DFT results

Crystal  Symmetry  Case  Method  Remark  Result
monoclinic Ba5B4O10F2  C2/c  Be_B (site 2 of 2), 1 in 8  HSE06  doubtful: the cells may differ in a second way, such as a distortion that only some of them made, so their differences needn't come from the stated change  average distance from the dopant site to its 3 nearest neighbors 1.599 Å
Te2As2Se  -  Sb_Te in a sheet, 1 in 24  r2SCAN  -  average distance from the dopant site to its 3 nearest neighbors 2.710 Å
monoclinic GaB3N2P2  Cm  In_Ga (3-fold site), 1 in 4  r2SCAN+D3(BJ)  -  average distance from the dopant site to its 3 nearest neighbors 2.158 Å; lattice volume change on a per-atom basis 2.162 %
trigonal ordered Ga0.625Al0.375Se0.625S0.375  P3m1  I_S (site 2 of 3), 16.7% I  r2SCAN+D3(BJ)  -  average distance from the dopant site to its 3 nearest neighbors 2.870 Å; lattice volume change on a per-atom basis 1.859 %